Computed values

According to r2SCAN, Hf$_2$BaO$_5$ [C2/m, monoclinic] has an elastic constant (C11) of 200 GPa, an elastic constant (C12) of 96.0 GPa, an elastic constant (C13) of 88.1 GPa, an elastic constant (C22) of 308 GPa, an elastic constant (C23) of 93.5 GPa and an elastic constant (C33) of 162 GPa.
According to r2SCAN, Zn$_6$Mg$_6$Sc [Immm, orthorhombic] has an elastic constant (C44) of 38.4 GPa, an elastic constant (C55) of 41.7 GPa and an elastic constant (C66) of 48.5 GPa.
At the r2SCAN level, PdCaSi [Imm2, orthorhombic] shows an elastic constant (C44) of 45.3 GPa, an elastic constant (C55) of 49.5 GPa and an elastic constant (C66) of 36.6 GPa.
At the r2SCAN level, Pt$_3$Co$_4$Fe [Immm, orthorhombic] shows an elastic constant (C11) of 301 GPa, an elastic constant (C12) of 174 GPa, an elastic constant (C13) of 190 GPa, an elastic constant (C22) of 305 GPa, an elastic constant (C23) of 181 GPa and an elastic constant (C33) of 305 GPa.